r2SCAN+U run on kanonaite (MnAlSiO5) finished: C44 = 77.9 GPa, C55 = 58.0 GPa, C66 = 104 GPa
r2SCAN run on LaPd2Al8 (C2/m) finished: C44 = 76.5 GPa, C55 = 58.3 GPa, C66 = 53.7 GPa, C15 = 4.6 GPa, C25 = -17.6 GPa, C35 = -0.2 GPa
r2SCAN run on Pd6CuIn5 (Immm) finished: C44 = 61.3 GPa, C55 = 10.2 GPa, C66 = 64.0 GPa
r2SCAN run on Hf3ZrGa2 (Fmm2) finished: C11 = 211 GPa, C12 = 84.0 GPa, C13 = 88.3 GPa, C22 = 208 GPa, C23 = 72.6 GPa, C33 = 190 GPa
r2SCAN run on CuNiCo4Se8 (F-43m) finished: C11 = 162 GPa, C12 = 77.0 GPa, C44 = 37.9 GPa
r2SCAN run on MgAl2B28 (P1) finished: C44 = 216 GPa, C55 = 206 GPa, C66 = 188 GPa, C14 = 32.0 GPa, C15 = 29.7 GPa, C16 = -7.7 GPa
r2SCAN+U run on Na5Fe3F14 (P2_1/c) finished: C44 = 24.9 GPa, C55 = 29.8 GPa, C66 = 21.2 GPa, C15 = -2.8 GPa, C25 = -2.9 GPa, C35 = -4.1 GPa
r2SCAN run on ErAgPb (P-62m) finished: C11 = 116 GPa, C12 = 46.4 GPa, C13 = 61.2 GPa, C33 = 115 GPa, C44 = 44.3 GPa
r2SCAN run on ScHf2P2 (P4/mbm) finished: C11 = 245 GPa, C12 = 72.5 GPa, C13 = 83.2 GPa, C33 = 274 GPa, C44 = 110 GPa, C66 = 88.9 GPa
r2SCAN run on FePd2Au3 (P-1) finished: C45 = 3.0 GPa, C46 = 3.0 GPa, C56 = -3.7 GPa
r2SCAN run on PdPtSn (P2_1/m) finished: C44 = 54.2 GPa, C55 = 35.8 GPa, C66 = 74.4 GPa, C15 = -14.7 GPa, C25 = -17.4 GPa, C35 = -27.9 GPa
r2SCAN run on Ir2In2Ga (Immm) finished: C44 = 43.6 GPa, C55 = 62.7 GPa, C66 = 81.9 GPa
r2SCAN+rVV10 run on C6H22N4O16P4Zn4 (P-1) finished: C11 = 62.2 GPa, C12 = 33.1 GPa, C13 = 37.8 GPa, C22 = 70.8 GPa, C23 = 24.9 GPa, C33 = 110 GPa
r2SCAN run on Mg3PtGa3 (C2/m) finished: C44 = 34.9 GPa, C55 = 58.2 GPa, C66 = 33.0 GPa, C15 = -2.1 GPa, C25 = -0.8 GPa, C35 = 4.9 GPa
r2SCAN run on Ti2PtGa (P4/mmm) finished: C11 = 187 GPa, C12 = 144 GPa, C13 = 141 GPa, C33 = 228 GPa, C44 = 91.8 GPa, C66 = 78.5 GPa
r2SCAN+rVV10 run on LaInTe2 (Amm2) finished: C44 = 26.7 GPa, C55 = 27.3 GPa, C66 = 54.5 GPa
r2SCAN+rVV10 run on C20H28CuN10O8 (P-1) finished: C44 = 9.5 GPa, C55 = 4.3 GPa, C66 = 7.7 GPa, C14 = 2.0 GPa, C15 = 0.6 GPa, C16 = -0.5 GPa
r2SCAN+U run on NiGa2TeO6 (C2/c) finished: C46 = 4.5 GPa
r2SCAN run on Sc4ON3 (Pm-3m) finished: C11 = 430 GPa, C12 = 102 GPa, C44 = 164 GPa
r2SCAN run on FeNi4Pd (C2/m) finished: C11 = 322 GPa, C12 = 169 GPa, C13 = 126 GPa, C22 = 270 GPa, C23 = 171 GPa, C33 = 313 GPa
r2SCAN run on Ta5Si (Cmmm) finished: C11 = 291 GPa, C12 = 141 GPa, C13 = 171 GPa, C22 = 320 GPa, C23 = 172 GPa, C33 = 271 GPa
r2SCAN run on Sc4Ga3Sn (Pmm2) finished: C11 = 140 GPa, C12 = 62.8 GPa, C13 = 41.1 GPa, C22 = 123 GPa, C23 = 44.0 GPa, C33 = 175 GPa
r2SCAN+U run on FeCrO3 (R-3) finished: C15 = -7.2 GPa
r2SCAN+rVV10 run on La4GeBiTe2 (P2/m) finished: C44 = 49.4 GPa, C55 = 47.4 GPa, C66 = 34.1 GPa, C15 = -19.5 GPa, C25 = 19.7 GPa, C35 = -0.8 GPa